| Compound | System | Method | Remark | Equilibrium trap charge state with E_F at E_v of Si [e] | q at E_F = E_CBM of Si [e] |
|---|---|---|---|---|---|
| O vacancy with added H and NH2 near the interface of SiO2 on Si(001) (model 2) | 0.8 Å into the Si from interface 1 | DFT-HSE06 | one site in one model; shallow levels aren't counted; a lower structure may be missing | 2 | 0.00 |